Crystal	Space group	expt.	Functional	Remark	Result
GaRuMn₃Sb₅	P3m1	-	r2SCAN+rVV10	the magnetic order is undecided	net magnetic moment μ 1.10 μB per atom
Co4Rh5Pt	Amm2	-	PBEsol	-	atomic volume 12.7 Å³/atom
CrP2N5	P4/nmm	-	r2SCAN+rVV10	-	atomic volume 11.5 Å³/atom
ZrCaAs	I4/mmm	-	r2SCAN	-	net magnetic moment μ 0.00 μB per atom
AlLiH₄ (010)	Pnc2	-	r2SCAN	-	E_vac − E_VBM 6.56 eV
Sn₂HgFe	P3̄m1	-	r2SCAN	-	atomic volume 22.8 Å³/atom
TbFe2Al2B	P4/mmm	-	r2SCAN	-	mass density 6.33 g/cm^3; decomposition energy ΔEd (compound minus competing phases) 76 meV/atom; total density of states (TDOS) at EF 0.48 per eV per atom
C49 ZrSi₂	-	density 4880 kg/m³ (orthorhombic)	r2SCAN	-	mass density 4.88 g/cm^3; decomposition energy ΔEd (compound minus competing phases) -5 meV/atom; total density of states (TDOS) at EF 0.21 per eV per atom
LiRbS	P4/nmm	-	r2SCAN	-	formation energy from the elements -1.39 eV atom⁻¹
Nb₂ZrO₅	R3̄	-	r2SCAN	-	atomic volume 13.6 Å³/atom
InLiPo₂	P4̄m2	-	r2SCAN+rVV10	-	atomic volume 35.2 Å³/atom
FeCN₃H₆Se₂	P1̄	-	r2SCAN+rVV10	-	net magnetic moment μ 0.00 μB per atom